crystal, space group, functional, computed bandgap [eV]
LiVF₄, No. 109, DFT-PBEsol, 0.00